DFT results

Compound & Symmetry & System & Method & Remark & S (300 K, doping 1e+18 cm⁻³) [μV/K] & S (300 K, doping 1e+19 cm⁻³) [μV/K] & S (300 K, doping 1e+20 cm⁻³) [μV/K] & S (300 K, doping 1e+21 cm⁻³) [μV/K] \\
\hline
Ca$_6$ZrO$_8$ & Fm-3m & electron carriers & HSE06 + spin-orbit coupling & - & -558 & -361 & -176 & -50 \\
AgZnGaSe$_3$ & Cm & positive charge carriers (holes) & r2SCAN + spin-orbit coupling & The undoped crystal's own electrons and holes change the coefficient by 10 μV/K or more up to 10¹⁸ per cm³ at 600 K and up to 10¹⁹ at 900 K, and the second set's often at heavier doping and lower temperature too. Those values, of which some even have their sign reversed, hang on the gap, and on giving electrons and holes the same relaxation time. r2SCAN usually makes a gap too narrow. HSE06 gives these bands a gap of 1.14 eV & 578 & 380 & 184 & 34 \\